Calculated properties

Au2CuAgGe8P8 (P2)
functional: HSE06 hybrid DFT
remark: doubtful: it includes the strain energy of another functional's geometry
formation enthalpy: 0.20 eV atom⁻¹

Zr2NbTe6 (C2/m), sheet, 1 layer
functional: vdW-DF2
formation enthalpy: -0.60 eV atom⁻¹

WPt3Cu2 (No. 123)
functional: rMS-RPBEl
remark: doubtful: it includes the strain energy of another functional's geometry
formation enthalpy: -0.23 eV atom⁻¹

Ta8SeS3 (No. 107)
functional: r2SCAN+D3(BJ)
formation enthalpy: -0.67 eV atom⁻¹